DFT results

Task: estimate the HSE06 result for PdCuSn<sub>4</sub> [P4/mmm].
Answer: volume 23 Å³/atom

Q: What does r2SCAN give for TiNi<sub>4</sub> [I4/m]?
A: The volume is 11 Å³/atom.

Task: estimate the PBEsol result for Hf<sub>8</sub>Ga<sub>2</sub>SiGe [P422].
Answer: volume 19 Å³/atom

Task: estimate the Hartree-Fock+SOC result for SrPb3S4 [R-3m] (+0.5% uniaxial strain along [1-100]).
Answer: volume 30 Å³/atom